First-principles data

Calculations on Pd₃CuAgSb (Pmmm) (1/1 SL) with PBEsol yield a density of states within about 0.4 eV of the Fermi energy of 0.385 states/eV per atom, a modulus of rigidity (Hill average) of 49.30 GPa, a Hill Young's modulus EH of 134.1 GPa, a Poisson's ratio (Hill) of 0.360, a longitudinal sound speed in the polycrystalline material of 4.523 km/s and a S-wave velocity of the polycrystalline material of 2.114 km/s.
With HSE06, we obtain for LaPtGe₂ (Cmcm) a density of states within about 0.4 eV of the Fermi energy of 0.291 states/eV per atom.